| Formula | Space group | System | Theory | Result |
|---|---|---|---|---|
| HfSTe | P21/m | N substituting for S, 1 in 8 | PET-OMAD-S+D3(BJ) (machine-learned potential) | substitution energy 0.61 eV |
| LaRhNiSnAs | P4/nmm | (100) slab, 8.6 Å film | vdW-DF-cx | vacuum work function 3.78 eV |